Calculated properties

Task: estimate the EV93 result for BaSe2Te (space group Cc) (remark: doubtful).
Answer: harmonic mean of the directional hole effective masses 0.621 m0